MoSi2 (I4/mmm), cleavage through a sheet of Se on Si sites in the (001) plane, C11b structure, 2.44 Se per nm² or 1 per 4 primitive cells of the plane, neutral cell, cut between atomic planes 1.33 Å apart, with Si outermost on both sides, with Se in the crystal before cleaving by r²SCAN → QTAIM atomic charge q(Se) -0.64 e, shortest Se-Mo interatomic distance 2.617 Å, expansion perpendicular to the sheet 0.05 Å
cubic elemental tantalum (Ta) (Im-3m, #229), Se substituting for Ta at the (112) coherent twin boundary, after a lateral shift from the ideal structure by r²SCAN → Bader charge on Se at the site closest to the fault plane -1.14 e, nearest-neighbour distance of Se at the site closest to the fault plane 2.786 Å, QTAIM charge of Se at a site remote from the fault -1.12 e, nearest-neighbor distance of Se far from the fault 2.871 Å, defect relaxation volume away from the fault, in the bulk-like region -1.5 Å³